scalar-relativistic LDA gives the silicon–titanium neutral-atom pair in isolation (head-on impact, CM-frame energies, lowest electronic state obtained) (remark: not checked against measurements) a closest-approach distance at 1 eV of 1.615 angstrom, a closest-approach distance at 3 eV of 1.538 angstrom, a closest-approach distance at 10 eV of 1.375 angstrom, a closest-approach distance at 30 eV of 1.161 angstrom, a closest-approach distance at 100 eV of 0.918 angstrom and a closest-approach distance at 300 eV of 0.666 angstrom.
r2SCAN+rVV10 predicts that one N atom on free-standing monolayer h-BN with a single B vacancy (where it lands) has a highest harmonic vibrational frequency of the guest (sheet fixed) of 828 cm⁻¹, a 2nd highest guest harmonic frequency in the rigid-sheet approximation of 827 cm⁻¹ and a 3rd highest harmonic vibrational frequency of the guest (sheet fixed) of 604 cm⁻¹.
r2SCAN+rVV10 gives the etch step (*N)2(*NH)Si(OH) + HCOOH(g) → (*N)(*NH)Si(OCHO)(OH) + *NH (HCOOH breaking the Si-N back bond (to *N)) on NH2/NH-terminated β-Si3N4(0001) (6.0 NH2/nm², 6.0 NH/nm²) (periodic slab with a lateral area of 1.50 nm²) a ΔZPE‡ (relative to the adsorbed state) of -0.02 eV, a ZPE correction to the transition-state energy relative to the separated reactants of 0.00 eV, a zero-point vibrational energy (ZPVE) correction to the pre-reaction adsorption energy of 0.02 eV and a zero-point energy difference, product minus isolated reactants of 0.03 eV.
r2SCAN+rVV10//rev-vdW-DF2 predicts that a layer of Cl adatoms on the Mo/N-terminated β-Mo2N(001) surface (simulation cell of 1.08 nm² in the surface plane) (remark: not checked against measurements) has a mean energy of formation per adsorbate from Cl2(g) at 10.2 per nm² of -2.40 eV and a mean energy of formation per adsorbate from Cl2(g) at 11.1 per nm² of -2.28 eV.
optB88-vdW//rev-vdW-DF2 gives the reaction NHN* → NH* + N* on N/Ti-terminated TiN(100) (remark: the same calculation in rev-vdW-DF2 missed its lab check; a much lower path may exist) an energy barrier for the surface reaction from the adsorbed initial state of 1.90 eV.
r2SCAN on PBEsol geometries predicts that randomly placed Ge atoms on Si sites in cubic CoSi (#198) (Si-site fraction 12%, overall site fraction 6.2/100) has a DOS at EF of 0.16 states/(eV atom).
rev-vdW-DF2 gives an ordered monolayer of the phosphonic acid C11H26NO3P (R-PO(OH)2 → RPO3H* + ½ H2, R = 11-aminoundecyl) on pristine Ru(0001) (areal density 3.17 nm⁻², 1-molecule supercell) (remark: not checked against measurements) an energy of reaction per attached molecule starting from the unfunctionalised substrate and the gas (negative if downhill) of -2.91 eV, an area-normalised energy of reaction between the uncoated substrate and the vapour (negative when exothermic) of -9.2 eV/nm² and a substrate work function before coating of 5.34 eV.
DFT-r2SCAN gives a hafnium-on-aluminum substitution in corundum (Al2O3) (charge -1, atom: Hf with 6 O at 2.03 to 2.22 Å, part of the defect) a net Bader charge on Hf in the ground state of 1.58 e.